Within PBEsol, Ru2NiCu in R3m is found to have a volume of 12.4 Å³/atom.